* tetragonal WGe2 in #139: PBEsol density of electronic states g(E) within roughly 0.2 eV on either side of the Fermi level 0.304 states/eV per atom, Fermi-surface average of vF 4.589 10⁵ m/s
* monoclinic AlGa3P2As2 in #6: LDA excess enthalpy over a mechanical mixture of Pmc21 Al2PAs and Pmc21 Ga2PAs 2.464 meV atom⁻¹
* Al2AsSb in P3m1, (11-20) surface, 8.4 Å film: r²SCAN electron affinity 3.73 eV
* PdTa2S4Se2 in Cm: PBE+D3(BJ) mean interatomic distance between selenium and its 3 nearest neighbouring atoms 2.612 Å